Compound	Case	Functional	Remark	Result
polar o-phase (Pca21) ZrO₂ (101) film with 8 layers of metal ions and vacuum on both sides	polar direction c, 37 Å² surface cell with 1 H⁺ attached to the negative face and 1 NH₂⁻ to the positive face	one-shot HSE06 on r2SCAN+rVV10 orbitals and geometries	not checked against measurements; the bare film is only metastable	energy change from the bare film (per pair of charges put on the faces, taking up NH3, negative if favorable) -2.208 eV
t-HfO₂ (101) slab in vacuum (P42/nmc, 5 cation layers)	hkl in the 3.6 × 3.6 × 5.2 Å cell setting, O → 2 F substitution at a coverage of 4 per 45 Å² on each surface	r2SCAN+rVV10	not checked against measurements; the bare film is only metastable; it may have no barrier to the lower form; only metastable	energy change from the bare film (per O replaced by 2 F, taking up HF and giving off H2O, negative if favorable) -1.782 eV; change in ionisation energy from the bare film (from the bulk band edge, mean of both faces) 0.60 eV
polar o-phase (Pca21) Hf₀.₅Zr₀.₅O₂ (010) film with 4 layers of metal ions and vacuum on both sides	c-axis polarization, plane-by-plane Hf/Zr alternation, top and bottom each with 2 × (2 F in place of one O) per 27 Å² cell	one-shot HSE06 on r2SCAN+rVV10 orbitals and geometries	not checked against measurements; the bare film is only metastable; it may have no barrier to the lower form; only metastable	energy change from the bare film (per O replaced by 2 F, taking up HF and giving off H2O, negative if favorable) -2.295 eV; change in ionisation energy from the bare film (from the bulk band edge, mean of both faces) 1.14 eV